First-principles data

| formula | space group | method | result |
|---|---|---|---|
| KAsTeO6 | Imma | r²SCAN | density 4.82 g/cm³; cohesive energy 3.93 eV/atom |
| orthorhombic HfGe₂O₆ | Pbcn | r²SCAN | density 7.85 g/cm³; energy above competing phases 32 meV/atom; cohesive energy 5.91 eV/atom |
| rhombohedral VOsIrZn | R-3m | r²SCAN | density 15.35 g/cm³; energy above competing phases 9 meV/atom; cohesive energy 5.70 eV/atom; states at Fermi level 0.16 per eV per atom |
| Be2BPN4 | I-4 | PBEsol | density 3.34 g/cm³; energy above competing phases 5 meV/atom |
| TiSn7O16 | Immm | r²SCAN | density 6.61 g/cm³; energy above competing phases 15 meV/atom; cohesive energy 5.08 eV/atom |
| tetragonal Mn₃Rh₄PdAgIn₃ | I-4m2 | r²SCAN | density 9.91 g/cm³; energy above competing phases 16 meV/atom; cohesive energy 4.26 eV/atom; states at Fermi level 0.21 per eV per atom |
| orthorhombic V₂MoO₈ | Cmm2 | r2SCAN+rVV10 | density 3.82 g/cm³; energy above competing phases 48 meV/atom; cohesive energy 5.82 eV/atom |
| orthorhombic NiHg₃ | Fmmm | r²SCAN | density 12.90 g/cm³; energy above competing phases 46 meV/atom; cohesive energy 1.47 eV/atom; states at Fermi level 0.35 per eV per atom |
| orthorhombic AcNbO₄ | Cmc2₁ | r2SCAN+rVV10 | density 7.56 g/cm³; cohesive energy 7.13 eV/atom |
| cubic AcTe | Fm-3m | r2SCAN+rVV10 | density 7.94 g/cm³; cohesive energy 4.94 eV/atom; states at Fermi level 0.617 per eV per atom |
| orthorhombic LiCaCu₂Al₂ | Cmmm | PBEsol | density 3.69 g/cm³; energy above competing phases 19 meV/atom; states at Fermi level 0.37 per eV per atom |
| orthorhombic CaY₁₄HfON₁₅ | Pmma | r2SCAN+rVV10 | density 6.14 g/cm³; energy above competing phases 9 meV/atom; cohesive energy 6.63 eV/atom; states at Fermi level 0.07 per eV per atom |